Formula & System & Method & Ground-state Bader charge of Ru [e] & Final-state Bader charge of Ru, including the core-hole charge [e] \\
\hline
Ru(0001), with a quarter layer of O in hcp hollows (2×2) & surface Ru atom (bonded to 9 Ru, and to F of the adsorbate; 1.2 Å below the adsorbate-free surface's top heavy atom; one of 2 alike) beside intact adsorbed HfF4, coverage 0.99 per nm² & r2SCAN on r2SCAN+rVV10 geometries & 0.15 & -0.14 \\